Computed values

Task: estimate the r²SCAN result for the (112̄0) surface of InGaPSb [P3m1] (4.3 Å thick).
Answer: ionization potential 5.46 eV